First-principles data

We ran r2SCAN meta-GGA on K2BeTe2 (space group Ibam) and found that its volume is 33.1 Å³ per atom. When monoclinic TiLi2SiO5 (space group C2/c, No. 15) is calculated with r2SCAN meta-GGA, the mass per unit volume is 3.05 g cm⁻³, the E_hull (compound itself excluded from the hull) is 66 meV atom⁻¹ and the cohesive energy of the solid is 5.85 eV/atom.